- bare Ru(0001) slab, C atom (bonded to 2 C and 2 Co) of intact adsorbed dicobalt hexacarbonyl tert-butylacetylene, coverage 0.63 per nm²: PBEsol ΔSCF on r2SCAN+rVV10 geometries (remark: its lab check passed, but had no case like this; partly dissociated, with a bond stretched by over 18%) BE(C 1s) relative to the Fermi edge with single-line experimental calibration 283.54 eV
- bare monoclinic HfO2(001), C atom (bonded to 3 H and N; one of 2 alike) of intact adsorbed SiMe3(NMe2), coverage 0.95 per nm²: r2SCAN ΔSCF on r2SCAN+rVV10 geometries (remark: its lab check passed, but had no case like this; the surface is metastable, as it has a lower form; a bond of the surface opens) binding energy Eb of the carbon 1s level with respect to the vacuum level of the surface without adsorbates (calibrated to one measured line) 291.43 eV
- clean α-Al2O3(1-102), C atom (in C2H5S; bonded to 2 H, C and S) of reacted EtSH (split into C2H5S (on Al) and H (on O)), coverage 0.82 per nm²: HSE06 ΔSCF on r2SCAN+rVV10 geometries (remark: its lab check passed, but had no case like this; other products may be lower) binding energy Eb of the carbon 1s level with respect to the vacuum level of the surface without adsorbates (calibrated to one measured line) 290.28 eV
- bare Mo(110) slab, C atom (bonded to H, 2 C and Pt, and to Mo of the surface) of intact adsorbed Pt(MeCp)Me3, coverage 0.89 per nm²: PBEsol ΔSCF on r2SCAN+rVV10 geometries (remark: its lab check passed, but had no case like this; partly dissociated, with a bond stretched by over 18%) BE(C 1s) relative to the Fermi edge with single-line experimental calibration 284.48 eV
- bare, unpassivated (-111) surface of the monoclinic polymorph of ZrO2, C atom (in C3H9OSi; bonded to 3 H and Si; one of 3 alike) of reacted SiMe3(OH) (split into C3H9OSi (on Zr) and H (on O)), coverage 0.75 per nm²: r2SCAN ΔSCF on r2SCAN+rVV10 geometries (remark: its lab check passed, but had no case like this; other products may be lower) binding energy Eb of the carbon 1s level with respect to the vacuum level of the surface without adsorbates (calibrated to one measured line) 289.17 eV
- O-terminated TiN(111) (1 ML of O on the sites of the next N layer, with H on one third of the O atoms), C atom (in C2H5Zn; bonded to 2 H, C and Zn) of the adsorbed product of the step O-H* + ZnEt2 → O-ZnEt* + C2H6, coverage 1.08 per nm²: RPBE ΔSCF on r2SCAN+rVV10 geometries (remark: its lab check passed, but had no case like this; an idealized termination; the product may have lower forms; the hole is probably overscreened in this small cell) BE(C 1s) relative to the Fermi edge with single-line experimental calibration 284.63 eV
- bare Co(0001) slab, C atom (bonded to N and 2 C, and to Co of the surface) of intact adsorbed benzotriazole, coverage 1.19 per nm²: r2SCAN ΔSCF on r2SCAN+rVV10 geometries (remark: its lab check passed, but had no case like this) BE(C 1s) relative to the Fermi edge with single-line experimental calibration 285.42 eV
- pristine Si0.5Ge0.5(100) with buckled dimers in a p(2×2) arrangement, C atom (bonded to 3 H and C; one of 2 alike) of intact adsorbed iPrOH, coverage 0.82 per nm²: PBEsol ΔSCF on r2SCAN+rVV10 geometries (remark: one random arrangement of the alloy) binding energy Eb of the carbon 1s level with respect to the vacuum level of the surface without adsorbates (calibrated to one measured line) 290.06 eV